Computed values

At the rev-vdW-DF2 level, Al(CH3)3 adsorbed on Rh(211) precovered with 5.6 Cl per nm² (1.07 nm² cell) (remark: a bond is so stretched that an adsorbate may be little more than its pieces; an adsorbed state may be short-lived; it may split as it lands) shows a d(Al_ads–Rh_surf), shortest of 2.51 Å, a d(C_ads–Rh_surf), shortest of 2.13 Å and an internal Al-C bond length of the adsorbate of 2.02 Å.